| Formula | Case | Theory | Remark | Longest Si–H bond in the adsorbed species [Å] | Si–Si bond length in the adsorbate [Å] |
|---|---|---|---|---|---|
| Si2H6 adsorbed on Si-terminated tetragonal MoSi2(112) precovered with 5.6 I per nm² | 1.24 nm² cell | rev-vdW-DF2 | the surface itself rearranges; the search may have missed a lower arrangement of the layer | 1.50 | 2.35 |